{"formula": "4BS (tetrabasic lead sulphate)", "case": "Pb-site Mn (MnPb), crystallographic site 4e, x/a = 0.38, y/b = 0.06, z/c = 0.62", "xc": "HSE", "transition level ε(+2/+3) measured from the VBM [eV]": 0.19, "transition level ε(+2/+3) measured down from the CBM [eV]": 3.26, "transition level ε(+1/+2) measured from the VBM [eV]": 0.29, "transition level ε(+1/+2) measured down from the CBM [eV]": 3.16, "transition level ε(0/+1) measured from the VBM [eV]": 0.85, "transition level ε(0/+1) measured down from the CBM [eV]": 2.59}